Computed values

| formula | space group | system | theory | remark | nearest-neighbour Ru–Se distance, charge state -1 [angstrom] | Δr(Ru) from the lattice site, q = -1 [angstrom] | nearest-neighbour Ru–Se distance, charge state -3 [angstrom] | Δr(Ru) from the lattice site, q = -3 [angstrom] |
|---|---|---|---|---|---|---|---|---|
| As2Se3 | C2/m | Ru on As's site, on the 4i site with 6 Se neighbours at a mean 2.68 Å | DFT-HSE06 | this charge state isn't settled | 2.46 | 0.22 | 2.45 | 0.29 |